TiSeTe, 2D sheet, with the lattice vectors of MoSeTe
functional: PBE
work function: 5.01 eV

HgAg₂Sr (Cmcm)
functional: PBE
volume: 25.4 Å³ per atom

h-BN (P63/mmc), started as P63/mmc
functional: rev-vdW-DF2
density: 2.291 g/cm³
mean distance to the nearest neighbour: 1.450 Å
lattice constant a: 2.512 Å
lattice constant c: 6.585 Å
shortest distance from B to another atom: 1.450 Å
experimental value: density = 2.2 g/cm³ (hexagonal), a = 2.504, c = 6.666 Å (hexagonal (h-BN))

YRbOSe (Pmm2), with the lattice vectors of RbLaOSe
functional: HSEsol
computed smallest direct gap: 1.474 eV

Sn₂In₃Ag₃ (Pmm2), at 2 gigapascals
functional: PBE
density of states within about 0.2 eV of the Fermi level: 0.363 states/eV per atom

sellaite (MgF₂), uniaxial [100] strain of -4.5%
functional: PBEsol
lattice constant c: 3.073 Å
density: 3.209 g/cm³
mean distance to the nearest neighbour: 1.971 Å
shortest distance from Mg to its first shell of neighbours: 1.971 Å
longest distance from Mg to its first shell of neighbours: 1.997 Å
mean transverse strain: 1.641 %
experimental value: unstrained MgF2 (rutile, P42/mnm): a = 4.621, c = 3.052 Å; unstrained MgF2 (sellaite, P42/mnm): density = 3.148 g/cm³ (artificial material)

D0a Ni₃Mo
functional: PET-OMat-S (machine-learned potential)
energy of formation: -0.10 eV per atom

V₃Sb₂Se₃ (P6̄2m)
functional: PBEsol
density of states within about 0.2 eV of the Fermi level: 0.763 states/eV per atom
spin polarisation near the Fermi level: 52.20 %
largest spin moment on one atom: 1.233 μB

LiBiH6 (R-3)
functional: PBEsol
elastic constant C44: 17.10 GPa
Poisson's ratio (Hill average): 0.238
longitudinal speed of sound in a polycrystal: 2.772 km/s
transverse speed of sound in a polycrystal: 1.626 km/s
elastic Debye temperature: 250.9 K

TiHf₃O₈ (Pmmm)
functional: PET-OMat-S (machine-learned potential)
volume: 10.5 Å³ per atom

CrLaKO₄ (Cmme)
functional: PBE+U
lattice constant a: 5.469 Å
lattice constant b: 5.497 Å
lattice constant c: 13.19 Å

KHF2 (I4/mcm), -1.2% biaxial strain in the (110) plane
functional: LDA
static permittivity: 5.1